DFT results

r²SCAN run on InGaZnO4 (amorphous, low density, 4.75 g/cm³), O atom (bonded to 2 Ga and 1 Zn; 3.08 Å from the defect) at an O vacancy (charge 0; the missing O was bonded to 2 In and 1 Ga; nearest metals In at 1.7 Å, Ga at 1.7 Å, In at 1.8 Å, Zn at 3.4 Å and In at 3.8 Å) (remark: such values missed their lab check; a learned potential made the glass) finished: quadrupole coupling C_Q of ¹⁷O = 5.08 MHz, field-gradient asymmetry η = 0.56